{"formula": "SrCuF6", "sg": "R-3m", "xc": "DFT (r2SCAN)", "remark": "has imaginary modes", "most negative vibrational frequency of the lattice [cm-1]": -88}
{"formula": "SiOF2", "sg": "Pbcm", "xc": "r2SCAN+rVV10", "remark": "has imaginary modes", "most negative vibrational frequency of the lattice [cm-1]": -25, "max. phonon frequency [cm-1]": 1291, "highest Γ-point LO phonon wavenumber [cm-1]": 1291}
{"formula": "Sr2Ta2O7 (strontium pyrotantalate)", "sg": "Cmc21", "xc": "DFT (r2SCAN)", "remark": "has imaginary modes", "most negative vibrational frequency of the lattice [cm-1]": -68, "max. phonon frequency [cm-1]": 915, "highest Γ-point LO phonon wavenumber [cm-1]": 879}
{"formula": "scheelite gadolinium orthoniobate", "xc": "DFT (r2SCAN)", "remark": "has imaginary modes", "most negative vibrational frequency of the lattice [cm-1]": -13, "max. phonon frequency [cm-1]": 819, "highest Γ-point LO phonon wavenumber [cm-1]": 812}
{"formula": "1T-molybdenum(IV) sulfide", "xc": "r2SCAN+rVV10", "remark": "has imaginary modes", "most negative vibrational frequency of the lattice [cm-1]": -260, "max. phonon frequency [cm-1]": 409}
{"formula": "Mn2As2O7", "sg": "C2/m", "xc": "r2SCAN+U", "remark": "has imaginary modes", "most negative vibrational frequency of the lattice [cm-1]": -66, "max. phonon frequency [cm-1]": 1018, "highest Γ-point LO phonon wavenumber [cm-1]": 1018}
{"formula": "LaAgTiO4", "sg": "P4/nmm", "xc": "DFT (r2SCAN)", "remark": "has imaginary modes", "most negative vibrational frequency of the lattice [cm-1]": -14, "max. phonon frequency [cm-1]": 848}
{"formula": "SiAs4Te7", "sg": "P-3m1", "xc": "r2SCAN+rVV10", "remark": "has imaginary modes", "most negative vibrational frequency of the lattice [cm-1]": -74}
{"formula": "Rb2ZnI4 (rubidium tetraiodozincate)", "sg": "P21/m", "xc": "r2SCAN+rVV10", "remark": "has imaginary modes", "most negative vibrational frequency of the lattice [cm-1]": -7, "max. phonon frequency [cm-1]": 198, "highest Γ-point LO phonon wavenumber [cm-1]": 198}
{"formula": "ordered W0.5Mo0.5O3", "sg": "Amm2", "xc": "DFT (r2SCAN)", "remark": "has imaginary modes", "most negative vibrational frequency of the lattice [cm-1]": -65, "max. phonon frequency [cm-1]": 1066, "highest Γ-point LO phonon wavenumber [cm-1]": 998}
{"formula": "CaIrAsO6", "sg": "P-31c", "xc": "DFT (r2SCAN)", "remark": "has imaginary modes", "most negative vibrational frequency of the lattice [cm-1]": -109}
{"formula": "bismuth iridate pyrochlore", "xc": "DFT (r2SCAN)", "remark": "has imaginary modes", "most negative vibrational frequency of the lattice [cm-1]": -15}
{"formula": "Ba2CuF6", "sg": "I4/mmm", "xc": "DFT (r2SCAN)", "remark": "has imaginary modes", "most negative vibrational frequency of the lattice [cm-1]": -271, "max. phonon frequency [cm-1]": 578, "highest Γ-point LO phonon wavenumber [cm-1]": 577}
{"formula": "RbScCr2O8", "sg": "P-3m1", "xc": "DFT (r2SCAN)", "remark": "has imaginary modes", "most negative vibrational frequency of the lattice [cm-1]": -25, "max. phonon frequency [cm-1]": 1046, "highest Γ-point LO phonon wavenumber [cm-1]": 1045}
{"formula": "SrCuMgF6", "sg": "P-31c", "xc": "DFT (r2SCAN)", "remark": "has imaginary modes", "most negative vibrational frequency of the lattice [cm-1]": -80, "max. phonon frequency [cm-1]": 564, "highest Γ-point LO phonon wavenumber [cm-1]": 564}
{"formula": "Cs2KTiF6", "sg": "Immm", "xc": "r2SCAN+U", "remark": "has imaginary modes", "most negative vibrational frequency of the lattice [cm-1]": -24, "max. phonon frequency [cm-1]": 556, "highest Γ-point LO phonon wavenumber [cm-1]": 556}
{"formula": "Hf2Pd2In", "sg": "P4/mbm", "xc": "DFT (r2SCAN)", "remark": "has imaginary modes", "most negative vibrational frequency of the lattice [cm-1]": -52, "max. phonon frequency [cm-1]": 209}
{"formula": "(NH4)2NaCrF6", "sg": "Fm-3m", "xc": "r2SCAN+U", "remark": "has imaginary modes", "most negative vibrational frequency of the lattice [cm-1]": -322, "max. phonon frequency [cm-1]": 3523, "highest Γ-point LO phonon wavenumber [cm-1]": 3523}
{"formula": "Ag2SnSe3", "sg": "Imm2", "xc": "r2SCAN+rVV10", "remark": "has imaginary modes", "most negative vibrational frequency of the lattice [cm-1]": -11}
{"formula": "FeBON", "sg": "P4/nmm", "xc": "DFT (r2SCAN)", "remark": "has imaginary modes", "most negative vibrational frequency of the lattice [cm-1]": -621, "max. phonon frequency [cm-1]": 1168}
{"formula": "BaLa2NiO5", "sg": "Immm", "xc": "r2SCAN+U", "remark": "has imaginary modes", "most negative vibrational frequency of the lattice [cm-1]": -37, "max. phonon frequency [cm-1]": 674, "highest Γ-point LO phonon wavenumber [cm-1]": 674}
{"formula": "V6O13 (hexavanadium tridecaoxide)", "sg": "Fmmm", "xc": "r2SCAN+U", "remark": "has imaginary modes", "most negative vibrational frequency of the lattice [cm-1]": -592}
{"formula": "B1 silver monofluoride", "xc": "DFT (r2SCAN)", "remark": "has imaginary modes", "most negative vibrational frequency of the lattice [cm-1]": -20}
{"formula": "Bi4MnSe7", "sg": "C2/m", "xc": "r2SCAN+rVV10", "remark": "has imaginary modes", "most negative vibrational frequency of the lattice [cm-1]": -19, "max. phonon frequency [cm-1]": 229, "highest Γ-point LO phonon wavenumber [cm-1]": 229}